Computed values

crystal, space group, method, remark, result
La2MgTiO6, R-3, r2SCAN shifted to the HSE06 gap, -, "direct-transition absorption onset at α = 1 × 10⁴ cm⁻¹ 5.08 eV; calculated offset of the absorption onset above the band gap 0.11 eV; direct-transition absorption onset at α = 10 × 10⁴ cm⁻¹ 5.25 eV; direct contribution to the absorption coefficient at 589 nm 0.00 per μm; ideal solar cell efficiency η (thickness L = 0.5 μm, direct absorption) 0.0 %"
Li4Ba, P6_3/mmc, r2SCAN, "metallic, and in good metals electrons carry most of the heat", electronic heat conductivity λ_e at 300 K by the Wiedemann–Franz–Lorenz law 15 W/m·K; Pugh's ductility index (B/G) 2.08; P-wave velocity V_P 3.24 km s⁻¹; speed of sound (transverse waves) 1.76 km s⁻¹; mean sound velocity v_m 1.96 km s⁻¹; θ_Debye 186 K; minimum phonon thermal conductivity 0.38 W/m·K
NaCaInBr6, P-31c, r2SCAN+rVV10, -, shortest In–Br distance 2.69 angstrom; shortest Ca–Br distance 2.87 angstrom; shortest Na–Br distance 2.97 angstrom
Ca3Bi5, I-4m2, r2SCAN+rVV10, -, volume per atom 30.4 Å³/atom